DFT results

Calculations on Pt2MgBa2 in Ibam, #72 with DFT (r2SCAN) yield a reflectance at 450 nm of 41 %, a reflectance at 550 nm of 40 %, a reflectance at 633 nm of 38 % and a reflectance at 650 nm of 38 %.